Calculated properties

germanium carbide (R-3m) was studied in LDA, where its formation energy equals 0.48 eV per atom.
Within MS2, ordered Sc$_{0.2}$Ga$_{0.4}$Al$_{0.4}$N (R3m) is found to have an electron effective mass of 0.23 electron masses.
Ag$_2$V$_3$S$_6$Te (P-62m) (+2.4% uniaxial strain along [1-100]) was studied in LDA, where its density of states within about 0.4 eV of the Fermi level equals 0.475 states/eV per atom.
Within LDA, HfVN$_2$ (P-6m2) (+2.4% biaxial strain in the (0001) plane) is found to have a calculated band gap of 0.00 eV.